Computed values

Calculations on Ni3CoN (space group R3m) with revTPSS (remark: doubtful: it includes the strain energy of another functional's geometry) yield an energy of formation of 0.4 eV per atom.

Calculations on Cs2PbClF6 (space group Fm-3m) with TPSS (remark: doubtful: it includes the strain energy of another functional's geometry) yield an energy of formation of -2.0 eV per atom.

Calculations on ScInSnSiO7 (space group P1) with DFT-PBEsol yield an energy of formation of -2.4 eV per atom.

Calculations on Y2PtSnO6 (space group R-3) with LAK (remark: doubtful: it includes the strain energy of another functional's geometry) yield an energy of formation of -2.3 eV per atom.

Calculations on CdSi2 (space group R-3m) with r2SCAN+D4 (remark: doubtful: it includes the strain energy of another functional's geometry) yield an energy of formation of 0.3 eV per atom.

With MACE-MPA-0 (machine-learned potential), we obtain for SnSi5C6 (space group P3m1) an energy of formation of 0.0 eV per atom.

With DFT-PBEsol, we obtain for IrNi7Ge2Si6 (space group Pm) (remark: doubtful: it includes the strain energy of another functional's geometry) an energy of formation of -0.5 eV per atom.

With DFT-PBEsol, we obtain for InAuSb2 (space group P3m1) an energy of formation of 0.1 eV per atom.

With PET-MAD-S 1.6 (machine-learned potential), we obtain for RbAu3S2 (space group C2/m) an energy of formation of -0.4 eV per atom.

Calculations on SnZnSSe (space group P-6m2) with DFT (LDA) (remark: doubtful: it includes the strain energy of another functional's geometry) yield an energy of formation of -0.4 eV per atom.

Calculations on ZnSnO2 (space group P4mm) with PBE+D2 (remark: doubtful: it includes the strain energy of another functional's geometry) yield an energy of formation of -1.2 eV per atom.

Calculations on In2Ga3As5 (space group C2) with vdW-DF yield an energy of formation of -0.3 eV per atom.

Calculations on Al2MnCo (space group P4/mmm) with PET-OMat-S (machine-learned potential) yield an energy of formation of -0.4 eV per atom.

With PET-OMAD-S (machine-learned potential), we obtain for TlBiI4 (space group Cmmm) an energy of formation of -0.6 eV per atom.

Calculations on Mg2Cd3Sn3O8 (space group C2) with DFT-PBEsol yield an energy of formation of -1.4 eV per atom.

Calculations on AlAsO4 (space group I-4) with DFT (LDA) yield an energy of formation of -2.1 eV per atom. Experimentally, AlAsO4 (P3121) has a formation enthalpy of -1431.1 kJ/mol (298.15 K).

Calculations on MgHgCu3S5 (space group R3m) with PET-OMat-S (machine-learned potential) yield an energy of formation of -0.4 eV per atom.

Calculations on RuNiGe2 (space group P4/mmm) with SevenNet-l3i5 (machine-learned potential) yield an energy of formation of -0.2 eV per atom.

Calculations on Ca2CrMoO8 (space group I-4m2) with MS2 (remark: doubtful: it includes the strain energy of another functional's geometry) yield an energy of formation of -2.4 eV per atom.

Calculations on YAgTe2 (space group P-42_1m) with PET-OMat-S (machine-learned potential) yield an energy of formation of -0.9 eV per atom.

With DFT-PBE, we obtain for Ag6InSn (space group P4/mmm) an energy of formation of 0.0 eV per atom.

Calculations on SrCu2Ga (space group R-3m) with PBE+D3(BJ) yield an energy of formation of -0.2 eV per atom.

Calculations on MgAg2Au (space group Fm-3m) with PET-OMAD-S (machine-learned potential) yield an energy of formation of -0.2 eV per atom.

With DFT (LDA), we obtain for Sc2InGaO6 (space group P-6m2) an energy of formation of -2.8 eV per atom.